Calculated properties

We ran r2SCAN with semicore states on an O atom (bonded to 1 Ga and 3 Zn at 1.88 to 2.13 Å) in a-InGaZnO4 cooled at a rate of 3 × 10¹² K/s (pristine, quenched model 1) (remark: such values missed their lab check; a learned potential made the glass) and found that its quadrupole coupling C_Q of ¹⁷O is 2.31 MHz.